1. monoclinic Y3Sc4AlN8 (space group No. 3), neutral v_Y (site 2 of 3), 32-atom supercell: r²SCAN (remark: doubtful: the moment doesn't fit the electron count, so bands are partly filled on this k-mesh) calculated widest gap near the Fermi level 0.420 eV, calculated gap between filled and empty levels 0.000 eV
2. orthorhombic InAl3P2As2 (space group No. 38), neutral v_As (next to 4 Al), 32-atom supercell: GGA-PBEsol calculated widest gap near the Fermi level 0.252 eV, calculated gap between filled and empty levels 0.000 eV
3. tetragonal Bi2O2Te (space group No. 139), Sn_Bi, 1/10 substitution: r²SCAN calculated widest gap near the Fermi level 0.259 eV, calculated gap between filled and empty levels 0.000 eV
4. orthorhombic MgCd2HgTe4 (space group No. 38), In_Cd, 1/8 substitution: HSE calculated widest gap near the Fermi level 0.960 eV, calculated gap between filled and empty levels 0.000 eV
5. MgCdHgTe3 (space group P-4m2), Mn substituting for Cd, 1 in 4: TASK calculated widest gap near the Fermi level 1.457 eV, calculated gap between filled and empty levels 1.457 eV
6. PbS2 (space group Pa-3), Al substituting for Pb, 1 in 16: GGA-PBEsol calculated widest gap near the Fermi level 0.423 eV, calculated gap between filled and empty levels 0.000 eV
7. wolframite-type ScTaO4: r²SCAN calculated widest gap near the Fermi level 4.663 eV, calculated gap between filled and empty levels 4.663 eV
8. stannite-type CuZn2InS4, Cd_Zn, 25% Cd doping: vdW-DF3-opt1 calculated widest gap near the Fermi level 0.545 eV, calculated gap between filled and empty levels 0.545 eV
9. stannite CuMn2InSe4, Cr_Mn, 1/8 substitution: HISS (remark: doubtful) calculated widest gap near the Fermi level 2.324 eV
10. tetragonal ordered MgS0.5Se0.5 (space group No. 122), I_S, 10% I doping: HSE calculated widest gap near the Fermi level 3.770 eV, calculated gap between filled and empty levels 0.000 eV
11. dolomite-type SrMgC2O6, Ga_C, 1/8 substitution: DSH calculated widest gap near the Fermi level 6.430 eV, calculated gap between filled and empty levels 0.000 eV, net spin moment of the cell 1 μB, largest spin moment on one atom 0.328 μB
12. Cs2AuBr7 (space group I4/mmm), neutral Br interstitial, 30-atom cell: r²SCAN (remark: doubtful: the cell, or its vacuum, may be too small for this result) calculated widest gap near the Fermi level 0.906 eV
13. Sc3In2AlN6 (space group P-3m1), P substituting for N (site 3 of 3), 1 in 18: PBE0-1/3 calculated widest gap near the Fermi level 3.380 eV, calculated gap between filled and empty levels 3.380 eV
14. tetragonal Ag2InAsTe4 (space group No. 82): GGA-PBEsol calculated widest gap near the Fermi level 0.464 eV, calculated gap between filled and empty levels 0.464 eV
15. LiNbO3-type ZnTiO3 (space group R3c): rev-vdW-DF2 calculated widest gap near the Fermi level 2.948 eV, calculated gap between filled and empty levels 2.948 eV [experiment: ZnTiO3 (R-3): band gap 3.1 eV]
16. InGa2AlP4 (space group P-42m), Si substituting for Ga, 1 in 8: GGA-PBEsol calculated widest gap near the Fermi level 1.250 eV, calculated gap between filled and empty levels 0.000 eV